amorphous SiO2 after drying, with exposed, strained Si and a free OH coverage of 1.4 per nm², reaction BCl3 → BCl2* + Cl* (opening one of the surface's Si-O bonds), 1.45 nm² surface unit cell by ωB97M-V//r2SCAN+rVV10 with a CCSD(T) cluster correction (remark: r2SCAN+rVV10 missed its lab check on barriers; one patch of a glass that a learned potential made; the slab has a lower form) -> transition-state energy (relative to the separated reactants) -0.26 eV
amorphous Si3N4 with 4.3 NH2 and 4.3 NH per nm², reaction N-H* + MoCl5 → N-MoCl4* + HCl at a full inhibitor layer of butylamine (bound by BuNH2 → C4H11N*; 1.7 per nm²), less one molecule per cell,, 1.16 nm² cell by HSE06-D3(BJ)//r2SCAN+rVV10 (remark: not checked against measurements; an unconfirmed saddle; its edge-sharing tetrahedra may be unusually reactive; one patch of a glass that a learned potential made; the slab has a lower form) -> transition-state energy (relative to the separated reactants) -1.67 eV, activation barrier (from the adsorbed state) 0.22 eV, shift of the transition-state energy by the inhibitor (inhibited less uninhibited surface, each at its best site) -0.41 eV
pristine Ru(0001), reaction HfCp2Cl2 → C10H9Cl2Hf* + H* (by C-H scission; HfCp2Cl2 = dichlorobis(cyclopentadienyl)hafnium) at a full inhibitor layer of (dimethylamino)trimethylsilane (bound by SiMe3(NMe2) → SiC5H14N* + ½ H2; 1.9 per nm²), 1.57 nm² surface unit cell by rev-vdW-DF2//r2SCAN+rVV10 (remark: not checked against measurements; an unconfirmed saddle; the inhibitors move aside, over an unknown barrier) -> transition-state energy (relative to the separated reactants) -0.12 eV, activation barrier (from the adsorbed state) 0.38 eV, shift of the transition-state energy by the inhibitor (inhibited less uninhibited surface, each at its best site) 1.49 eV